Computed values

According to r²SCAN+U, UV2O6 in P-31m has a ΔV/V$_{0}$ on H insertion of 5.2 %, an average H binding energy at interstitial sites of 1.01 eV atom⁻¹, a number of H atoms inserted per formula unit of 1, a decomposition energy after filling with hydrogen (negative if stable) of 24 meV atom⁻¹ and a mean hydrogen binding energy in the H-filled host of 1.01 eV.